Calculated properties

Formula & Case & Method & Remark & O 1s core-level binding energy shift relative to the O average in the defect-free film [eV] \\
\hline
a-InGaZnO₄ obtained at a quenching rate of 3 K ps⁻¹ & O atom (neighbours Ga at 1.83 Å (which has 4 O), In at 2.07 Å (5 O), Zn at 2.31 Å (5 O); 2.54 Å from the defect) at interstitial H (charge -1; as H on metal; nearest metals Zn at 1.6 Å, Zn at 1.8 Å, Ga at 2.8 Å, Ga at 3.0 Å and In at 3.1 Å) & LAK ΔSCF on r2SCAN geometries & not checked against measurements; a learned potential made the glass; usually not the lowest form at this charge; without the cell's charged background, about 0.2 eV higher per unit of positive charge & -0.81 \\